Calculated properties

Formula & Functional & Remark & Result \\
\hline
single Mg atom adsorbed on Ti(0001) & PBEsol & the program warned about an electronic state & shortest adatom–Ti bond length at the saddle point of the hop with the lowest activation energy 2.72 angstrom; elevation above the unadsorbed surface's outermost atom at the activated state of the easiest hop 2.24 angstrom; adatom spin moment magnitude (Hirshfeld) at the lowest-barrier hopping saddle point 0.00 μ_B \\
Pb monomer on the bare TiN(111) surface with Ti termination & rev-vdW-DF2 & - & closest Ti separation at the energetically most favourable adsorption site 2.95 angstrom; Δz from the clean surface's topmost atom, at the most stable binding site 2.39 angstrom; Bader charge in the most favourable adsorption site -0.50 e; size of the adatom's Hirshfeld spin moment at its lowest-energy binding site 0.07 μ_B \\